Computed values

LaBr2 in R3m, +2.4% biaxial strain in the (0001) plane, other dimensions held by r²SCAN+D3(BJ) → mean nearest-neighbour (NN) spacing 3.065 Å, smallest first-neighbour distance of bromine 3.065 Å, longest Br bond length in the first coordination shell 3.065 Å